Computed values

[r2SCAN+D3(BJ)] monoclinic Ru2PtAg (Cm), Ru(Pt)^{0}, relative to the pure elements, supercell of 36 atoms: defect formation enthalpy ΔH_f = 0.62 eV
[r²SCAN] Mn3GaVSe8 (R3m), neutral Se vacancy (next to 3 Mn), 26-atom cell, from the pure elements (remark: doubtful): defect formation enthalpy ΔH_f = 1.38 eV
[BEEF-vdW] Sc5TiAs6 (C2/m), neutral As interstitial, 36-atom cell, from the pure elements (remark: doubtful: it includes the strain energy of another functional's geometry): defect formation enthalpy ΔH_f = 4.25 eV
[PBEsol] orthorhombic MgRh2Si (Cmcm), v(Si)^{0}, relative to the pure elements, supercell of 24 atoms: defect formation enthalpy ΔH_f = 3.68 eV
[MACE-MPA-0 (machine-learned potential)] trigonal SrCuO6I (P312), O(i)^{0}, relative to the pure elements, supercell of 27 atoms: defect formation enthalpy ΔH_f = 0.91 eV
[r²SCAN] SrNiGa3 (I4mm), neutral B interstitial, 25-atom cell, from the pure elements: defect formation enthalpy ΔH_f = 1.34 eV
[r²SCAN] rhombohedral Ba2YbBiO6 (R-3), v(Ba)^{0}, relative to the pure elements, supercell of 30 atoms (remark: doubtful): defect formation enthalpy ΔH_f = 9.30 eV
[BEEF-vdW] tetragonal W8Cr (I4/mmm), Cr(W)^{0} (14-fold site), 27-atom cell, W-rich growth conditions (remark: doubtful: it includes the strain energy of another functional's geometry): defect formation enthalpy ΔH_f = -0.13 eV
[HSE06] orthorhombic PdSi2P3 (Imm2), v(P)^{0} (next to 1 Pd and 3 Si), relative to the pure elements, supercell of 30 atoms (remark: doubtful: it includes the strain energy of another functional's geometry): defect formation enthalpy ΔH_f = 3.29 eV
[r²SCAN] Cu8In3Sn (P3m1), neutral Cu vacancy (site 3 of 4), 36-atom cell, from the pure elements: defect formation enthalpy ΔH_f = 0.69 eV
[PBEsol] tetragonal La2ScTe2S2 (I4/mmm), N(i)^{0}, relative to the pure elements, supercell of 35 atoms: defect formation enthalpy ΔH_f = -1.69 eV
[r2SCAN+rVV10] cubic Y2IrNi (Fm-3m), v(Y)^{0}, relative to the pure elements, supercell of 32 atoms: defect formation enthalpy ΔH_f = 3.44 eV
[optB88-vdW] orthorhombic ZrNb2P (Cmcm), Zr(Nb)^{0}, relative to the pure elements, supercell of 24 atoms (remark: doubtful: it includes the strain energy of another functional's geometry): defect formation enthalpy ΔH_f = 0.06 eV
[r2SCAN+SOC] tetragonal Sr2Rh4Sn3Bi (P-4m2), v(Sn)^{0} (5-fold site), relative to the pure elements, supercell of 30 atoms (remark: doubtful: it includes the strain energy of another functional's geometry): defect formation enthalpy ΔH_f = 3.35 eV
[r²SCAN] orthorhombic CdHg6SeTe6 (Imm2), Cd(Te)^{0} (site 1 of 3), relative to the pure elements, supercell of 28 atoms (remark: doubtful): defect formation enthalpy ΔH_f = 1.73 eV
[MACE-MPA-0 (machine-learned potential)] tetragonal Sc3Ir2Sn (P4/mmm), v(Ir)^{0}, relative to the pure elements, supercell of 24 atoms: defect formation enthalpy ΔH_f = 2.08 eV
[PET-OMat-S (machine-learned potential)] Ag7Al (Fm-3m), neutral Al interstitial, 32-atom cell, Al-rich: defect formation enthalpy ΔH_f = 1.34 eV
[r²SCAN] Ti3TaPt2Al6 (Imm2), neutral Al vacancy (site 2 of 6), 24-atom cell, from the pure elements: defect formation enthalpy ΔH_f = 2.30 eV
[LDA] hexagonal Y3InO (P6_3/mmc), v(O)^{0}, relative to the pure elements, supercell of 30 atoms (remark: doubtful: it includes the strain energy of another functional's geometry): defect formation enthalpy ΔH_f = 6.64 eV
[HSE06] tetragonal ScPd14Zn (P4/mmm), Zn(Pd)^{0} (site 3 of 5), relative to the pure elements, supercell of 32 atoms (remark: doubtful: it includes the strain energy of another functional's geometry): defect formation enthalpy ΔH_f = -1.59 eV
[PBEsol] trigonal Ti9VSi6 (P312), Ti(i)^{0}, relative to the pure elements, supercell of 32 atoms: defect formation enthalpy ΔH_f = 2.30 eV
[BEEF-vdW] SrCu (Pnma), neutral B interstitial, 32-atom cell, Cu-rich (remark: doubtful: it includes the strain energy of another functional's geometry): defect formation enthalpy ΔH_f = 1.57 eV
[r²SCAN] tetragonal Co2AlGe (P4/mmm), Al(Co)^{0}, relative to the pure elements, supercell of 32 atoms: defect formation enthalpy ΔH_f = 1.80 eV
[rev-vdW-DF2] orthorhombic BaCaMgTe3 (Cmcm), v(Te)^{0} (6-fold site), relative to the pure elements, supercell of 36 atoms (remark: doubtful: it includes the strain energy of another functional's geometry): defect formation enthalpy ΔH_f = 3.40 eV
[OFR2] rhombohedral Sr2PtPd3 (R-3m), H(i)^{0}, relative to the pure elements, supercell of 24 atoms (remark: doubtful: it includes the strain energy of another functional's geometry): defect formation enthalpy ΔH_f = -0.05 eV
[PBEsol] tetragonal FeNi7 (P4/mmm), v(Ni)^{0} (site 1 of 3), 32-atom cell, Ni-rich growth conditions: defect formation enthalpy ΔH_f = 1.80 eV
[r2SCAN+D3(BJ)-ATM] orthorhombic InGa5As3Sb3 (Pmm2), v(Sb)^{0} (site 3 of 3), relative to the pure elements, supercell of 24 atoms: defect formation enthalpy ΔH_f = 2.92 eV
[HSE06] CaPdCuGa (R3m), neutral Ca-on-Pd antisite, 32-atom cell, from the pure elements (remark: doubtful: it includes the strain energy of another functional's geometry): defect formation enthalpy ΔH_f = 2.07 eV
[r²SCAN] rhombohedral ScPt2Zn2Ga2 (R-3m), Sc(Ga)^{0}, relative to the pure elements, supercell of 28 atoms: defect formation enthalpy ΔH_f = -0.98 eV
[MACE-MPA-0 (machine-learned potential)] triclinic AgCu3In (P-1), v(In)^{0}, relative to the pure elements, supercell of 30 atoms: defect formation enthalpy ΔH_f = 1.07 eV
[optB88-vdW] Pt3NiCuAl7 (Amm2), neutral Al vacancy (site 4 of 5), 24-atom cell, from the pure elements (remark: doubtful: it includes the strain energy of another functional's geometry): defect formation enthalpy ΔH_f = 2.25 eV
[PBEsol] Zr7C2N5 (P-1), neutral N vacancy (site 1 of 3), 28-atom cell, from the pure elements: defect formation enthalpy ΔH_f = 3.23 eV